orthorhombic potassium scandium titanium oxide KScTi₂O₆ (Amm2); r²SCAN; directionally averaged hole effective mass (harmonic mean) 1.603 mₑ
tetragonal ordered Sc₀.₅In₀.₅N (P4/mmm), +2% uniaxial deformation along [001]; PBE+D3(BJ)-ATM; strain energy 3.284 meV per atom; σ (uniaxial, tension positive) 4.241 GPa